[r2SCAN] La6UO12 in #148, (0001) face: surface energy = 0.7 J/m²
[r2SCAN] cubic HfO2 in #225, (111) face: surface energy = 1.1 J/m²
[r2SCAN] La5Si3O in I4/mcm, (102) surface: surface energy = 0.9 J/m²
[r2SCAN] ordered In0.75Ga0.25P in #215, (331) face (remark: may be polar): surface energy = 0.9 J/m²
[r2SCAN] ZrNi4Pt in #216, (110) face: surface energy = 2.4 J/m²
[r2SCAN] anatase-type ZrO2 in I41/amd, (213) surface: surface energy = 1.2 J/m²; vs measured: ZrO2 (monoclinic, P21/c): mean surface energy = 2.9 J/m² (surface enthalpy, hydrated surface, averaged over facets, calorimetry on nanoparticles)
[r2SCAN] Pt8Si2B in #12, (110) face: surface energy = 1.8 J/m²
[r2SCAN] OsGa3 in #136, (100) face: surface energy = 1.7 J/m²